Task: estimate the QSGW result for ordered Hf0.5Zr0.5O2 (Pm, #6).
Answer: computed minimum direct band gap 6.584 eV

Q: What does vdW-DF give for IrCo4Ni3 (P3m1, #156)?
A: The N(E) within ~0.2 eV of EF is 1.249 states/eV per atom, the DOS spin polarization near EF is -51.28 % and the maximum local spin moment is 1.654 μ_B.